[HLE17] trigonal Ge2SnS2Te (No. 156): directionally averaged hole effective mass (harmonic mean) = 0.507 m_0
[vdW-DF-cx] MgY2O4 (Cmcm): directionally averaged hole effective mass (harmonic mean) = 1.087 m_0
[r²SCAN] tetragonal Cu2HgTiSe4 (No. 121) (remark: doubtful): directionally averaged hole effective mass (harmonic mean) = 0.600 m_0
[PBEsol] tetragonal NaLi2GaI4 (No. 139): directionally averaged hole effective mass (harmonic mean) = 0.249 m_0, isotropic shear modulus μ (Hill approximation) = 11.32 GPa, E_VRH = 28.57 GPa, C11 = 45.44 GPa, C12 = 7.14 GPa, C13 = 7.58 GPa
[LDA] tetragonal Pb2In2O5 (No. 123): directionally averaged hole effective mass (harmonic mean) = 0.731 m_0, C11 = 144.4 GPa, C12 = 235.4 GPa, C13 = 80.34 GPa, C33 = 144.1 GPa
[r²SCAN] rhombohedral Ca3Al2Se6 (No. 146) (remark: doubtful): directionally averaged hole effective mass (harmonic mean) = 2.704 m_0
[TASK] monoclinic CuBOSe (No. 9): directionally averaged hole effective mass (harmonic mean) = 0.980 m_0
[WC] BAl2P2Sb (P3m1): directionally averaged hole effective mass (harmonic mean) = 0.273 m_0
[LDA] trigonal NaLiZnTe2 (No. 156): directionally averaged hole effective mass (harmonic mean) = 0.339 m_0
[PBEsol] InGaAl3As5 (Imm2): directionally averaged hole effective mass (harmonic mean) = 0.159 m_0, isotropic shear modulus μ (Hill approximation) = 36.85 GPa, E_VRH = 93.64 GPa, VRH Poisson's ratio = 0.271, calculated Vickers hardness (empirical relation) = 5.564 GPa
[PBEsol] tetragonal Tl2PtBr5F (No. 107) (remark: doubtful): directionally averaged hole effective mass (harmonic mean) = 1.738 m_0
[r²SCAN] BaRaSe2 (P4/mmm), 1 + 1 superlattice: directionally averaged hole effective mass (harmonic mean) = 0.528 m_0